the reaction [Cu(H₂O)₄]⁺ + C₉H₆NO⁻ ⇌ [Cu(C₉H₆NO)(H₂O)] + 3 H₂O in aqueous solution (ligand, in any protonation state: 8-hydroxyquinolinate) was studied in PBE0-D3(BJ)/SMD//B3LYP-D4 with no outer waters (remark: the same calculation in ωB97M-V/SMD missed its lab check; the method's mean absolute error on like measurements is 10.0 log units), where its log10 of the association constant at 25 °C equals 15.3.

the reaction AlH(CH3)2* → Al(CH3)2* + H* on Al/Ir-terminated IrAl(110) precovered with 15.6 Ir per nm² (1.02 nm² cell) was studied in harmonic transition-state theory on RPBE//rev-vdW-DF2 (remark: an adsorbed state may be short-lived), where its log10(k_rev/s⁻¹) at 300 °C, per site at unit coverages equals 8.9.

a shorted metal-ferroelectric-metal structure of Pca2_1 Hf₀.₅Zr₀.₅O₂(111) with Ru(0001) as top and bottom electrodes (6 cation planes thick, ordered alloy, hcp Ru strained to fit the film, abrupt single-domain model, polarization counted from cubic fluorite, with Sc in place of all the outermost cations and 1/2 O removed for each outermost cation at its top interface) was studied in RPBE on r2SCAN+rVV10 geometries (remark: not checked against measurements), where its shift in the average of the top and bottom electron barriers on switching the polarization from down to up equals -0.10 eV and its energy asymmetry between the polar states, E(P_up) − E(P_down) equals -0.09 J/m^2.

A Cl atom (bonded to Si of the surface) of reacted SOCl2 (split into ClOS (on Si) and Cl (on Si)) on Si(111) surface with each outermost Si atom capped by one H atom (surface concentration Γ = 0.87 nm⁻²) was studied in PBEsol ΔSCF on r2SCAN+rVV10 geometries (remark: its lab check passed, but had no case like this; other products may be lower), where its Cl 2p3/2 BE (vs. E_vac of the adsorbate-free surface, one-point calibration to experiment) equals 204.00 eV.